Computed values

When CuScSe2 (Pmm2) (at 0.5 GPa) is calculated with r2SCAN+D3(BJ) (remark: without LO-TO splitting), the maximum zone-center phonon frequency (no LO-TO splitting) is 307 cm-1.